First-principles data

With r2SCAN on HSE06 geometries, we obtain for B on N's site in BN (space group F-43m) (charge +1, spin 1/2, about Cs symmetry, nucleus: B with 4 N at 1.55 to 1.57 Å, 4.0 Å from the atom with the most spin, mean of 2 alike) (remark: the ground state is unsure) a quadrupole coupling eQVzz/h of ¹¹B of 0.31 MHz and a net spin on the atom (in its Voronoi cell) of 0.012 electrons.